Simulation summary

TASK predicts that an O vacancy with added H and OH near the interface of SiO2 on Si(001) (model 2) (0.8 Å into the Si from interface 1) (remark: one site in one model; shallow levels aren't counted; a lower structure may be missing) has a stable charge across the gap of Si of 0.00 e. HISS predicts that O_i near the interfaces of the HfO2/SiO2/Si(001) stack (1.6 Å into the amorphous HfO2 from interface 2, the first interface of SiO2 with HfO2, bonded to 4 Hf at charge -2) (remark: one site in one model; shallow levels aren't counted) has a stable charge across the gap of Si of -2 e.